DFT results

At the harmonic transition-state theory on rev-vdW-DF2 level, Al(CH3)2Cl* → Al(CH3)2* + Cl* on Mo(321) (remark: this method missed its lab check on barriers; it probably has a faster way to split; no saddle, as the path falls straight to the products) shows a log10(k_rev/s⁻¹) at 300 °C, per site at unit coverages of 6.0 and a log10 γ at 300 °C, γ = reaction probability per gas-surface collision of 0.0.
According to binary-encounter-Bethe (BEB) theory on Hartree-Fock orbitals with an ωB97M-V threshold, gaseous Ta(SiMe3)F4 (name: tetrafluoro(trimethylsilyl)tantalum) (remark: not checked against measurements; Hartree-Fock's electronic state may differ from DFT's) has a 70 eV total electron ionisation (EI) cross-section of 17.7 Å², a 100 eV total electron ionisation (EI) cross-section of 18.0 Å², a 200 eV total electron ionisation (EI) cross-section of 15.2 Å², a 500 eV total electron ionisation (EI) cross-section of 9.41 Å² and a 1000 eV total electron ionisation (EI) cross-section of 5.84 Å².
According to r2SCAN, an O atom (neighbours Ga at 1.84 Å (which has 4 O), Zn at 1.88 Å (3 O), Ga at 1.98 Å (3 O); 3.1 Å from the defect) at an O vacancy (charge 0; the missing O was bonded to 1 Ga and 2 Zn; nearest metals Ga at 1.5 Å, Zn at 1.7 Å, Zn at 2.8 Å, In at 3.1 Å and Ga at 3.6 Å) in InGaZnO4 (amorphous, low density, 4.75 g/cm³) (remark: not checked against measurements; a learned potential made the glass; with the core hole its sign may differ) has an O 1s binding energy shift in the initial-state approximation, relative to the O mean in the pristine film of 0.67 eV and an O 1s binding energy shift in the initial-state approximation, relative to the same atom without the defect of -0.58 eV.
At the HSE06 level, the H–Mg complex (H(i)–Mg(Hf)) in HfO2 (space group Pca2_1) (lowest-energy configuration for each charge state) (remark: not checked against measurements) shows a lowest of the three principal elastic dipole components, charge -1, Fermi level pinned to the VBM (positive = lattice dilation) of 0.4 eV, a middle eigenvalue of the elastic dipole tensor, charge state -1, E_F at the valence band maximum (positive for lattice expansion) of 3.0 eV and a maximum eigenvalue of the elastic dipole tensor P_ij for q = -1 and E_F = E_VBM (positive = expansive) of 5.4 eV.